Computed values

Formula, Space group, Functional, Im ε_inter at ħω = 0.5 eV, Im ε_inter at ħω = 0.75 eV, Im ε_inter at ħω = 1 eV, Im ε_inter at ħω = 1.25 eV, Im ε_inter at ħω = 1.5 eV, Im ε_inter at ħω = 2 eV
K2Na3Pb, R-3m, r²SCAN, 6.1, 20, 23, 18, 21, 8.7